r2SCAN+rVV10 shifted to the HSE06 gap gives K3CeTb2S6 (C2/m) (remark: 4f levels left out) a direct absorption edge (α = 1 μm⁻¹) of 3.12 eV, a theoretical absorption edge offset above E_g of 0.20 eV, a direct absorption edge (α = 10 μm⁻¹) of 5.45 eV, a direct contribution to the absorption coefficient at 589 nm of 0.00 per μm and an ideal solar cell efficiency for a 0.5 μm thick absorber with direct absorption only of 2.9 %. r2SCAN shifted to the HSE06 gap predicts that BaAl(BO3)F2 (P6_3/m) has a direct absorption edge (α = 1 μm⁻¹) of 8.77 eV, a theoretical absorption edge offset above E_g of 0.47 eV, a direct absorption edge (α = 10 μm⁻¹) of 9.00 eV, a direct contribution to the absorption coefficient at 589 nm of 0.00 per μm and an ideal solar cell efficiency for a 0.5 μm thick absorber with direct absorption only of 0.0 %. r2SCAN shifted to the HSE06 gap predicts that post-perovskite NaZnF3 (Cmcm) has a direct absorption edge (α = 1 μm⁻¹) of 7.85 eV, a theoretical absorption edge offset above E_g of 1.09 eV, a direct absorption edge (α = 10 μm⁻¹) of 8.40 eV, a direct contribution to the absorption coefficient at 589 nm of 0.00 per μm and an ideal solar cell efficiency for a 0.5 μm thick absorber with direct absorption only of 0.0 %. r2SCAN+rVV10 shifted to the HSE06 gap predicts that CsTlAg2I4 (I222) has a direct absorption edge (α = 1 μm⁻¹) of 3.45 eV, a theoretical absorption edge offset above E_g of 0.27 eV, a direct absorption edge (α = 10 μm⁻¹) of 3.69 eV, a direct contribution to the absorption coefficient at 589 nm of 0.00 per μm and an ideal solar cell efficiency for a 0.5 μm thick absorber with direct absorption only of 1.3 %. r2SCAN+rVV10 shifted to the HSE06 gap predicts that KTl2ScCl6 (R-3) has a direct absorption edge (α = 1 μm⁻¹) of 4.97 eV, a theoretical absorption edge offset above E_g of 0.06 eV, a direct absorption edge (α = 10 μm⁻¹) of 5.08 eV, a direct contribution to the absorption coefficient at 589 nm of 0.00 per μm and an ideal solar cell efficiency for a 0.5 μm thick absorber with direct absorption only of 0.0 %. r2SCAN+U shifted to the HSE06 gap predicts that Fr2RaU2O7 (I4/mmm) has a direct absorption edge (α = 1 μm⁻¹) of 5.06 eV, a theoretical absorption edge offset above E_g of 1.31 eV, a direct absorption edge (α = 10 μm⁻¹) of 5.28 eV, a direct contribution to the absorption coefficient at 589 nm of 0.00 per μm and an ideal solar cell efficiency for a 0.5 μm thick absorber with direct absorption only of 0.1 %. r2SCAN+rVV10 shifted to the HSE06 gap gives CsPO2S (P-1) a direct absorption edge (α = 1 μm⁻¹) of 5.89 eV, a theoretical absorption edge offset above E_g of 0.33 eV, a direct absorption edge (α = 10 μm⁻¹) of 6.24 eV, a direct contribution to the absorption coefficient at 589 nm of 0.00 per μm and an ideal solar cell efficiency for a 0.5 μm thick absorber with direct absorption only of 0.0 %. r2SCAN+rVV10 shifted to the HSE06 gap gives Ba2OS (Pnma) a direct absorption edge (α = 1 μm⁻¹) of 3.54 eV, a theoretical absorption edge offset above E_g of 0.25 eV, a direct absorption edge (α = 10 μm⁻¹) of 3.97 eV, a direct contribution to the absorption coefficient at 589 nm of 0.00 per μm and an ideal solar cell efficiency for a 0.5 μm thick absorber with direct absorption only of 1.2 %.